DFT results

## Ag at the (10$\bar{1}$1)[1$\bar{2}$10] symmetric tilt boundary in hexagonal close-packed Ru, substituting for Ru, 1.52 solute atoms per nm²
r2SCAN + Landauer transport results
remark: this method missed its lab check on pure metals' clean boundaries; may not be converged
additional specific resistance due to the solute: 0.138 fΩ m²
Sharvin-corrected specific resistance: 0.422 fΩ m²
mean electron reflectance: 40.7 %
specific Landauer conductance (per unit area): 0.9635 ×10¹⁵ S/m²

## tantalum at a Σ3 (112)[1$\bar{1}$0] symmetrical tilt grain boundary in face-centered cubic copper, substituting for Cu, 3.19 solute atoms per nm²
r2SCAN + Landauer transport results
remark: this method missed its lab check on pure metals' clean boundaries; may not be converged
additional specific resistance due to the solute: 0.745 fΩ m²
Sharvin-corrected specific resistance: 0.850 fΩ m²
mean electron reflectance: 49.0 %
specific Landauer conductance (per unit area): 0.5763 ×10¹⁵ S/m²

## P at the Σ5 (310)[001] symmetric tilt grain boundary in bcc Mo, interstitial, 1.27 solute atoms per nm²
r2SCAN + Landauer transport results
remark: this method missed its lab check on pure metals' clean boundaries; may not be converged
additional specific resistance due to the solute: 0.079 fΩ m²
Sharvin-corrected specific resistance: 0.747 fΩ m²
mean electron reflectance: 47.8 %
specific Landauer conductance (per unit area): 0.6401 ×10¹⁵ S/m²